Calculated properties

Calculations on P at an interstitial site (P_{i}) in c-In2O3 (q = +5, defect density 1×10²⁰ cm⁻³, without phonon-carrier scattering) with PBEsol (partly with r2SCAN force constants) + T-matrix and Boltzmann transport (remark: the same calculation in r2SCAN missed its lab check on dopants that give free carriers; the defect's scattering is probably a little low; rough, as an atom is too loosely held to be harmonic) yield an average defect scattering rate of 0.5 THz phonons from the force-constant difference alone of 16 ns⁻¹, an average defect scattering rate of 1 THz phonons from the force-constant difference alone of 230 ns⁻¹, an average defect scattering rate of 1.5 THz phonons from the force-constant difference alone of 200 ns⁻¹, an average defect scattering rate of 2 THz phonons from the force-constant difference alone of 240 ns⁻¹, an average defect scattering rate of 3 THz phonons from the force-constant difference alone of 220 ns⁻¹ and an average defect scattering rate of 4 THz phonons from the force-constant difference alone of 210 ns⁻¹.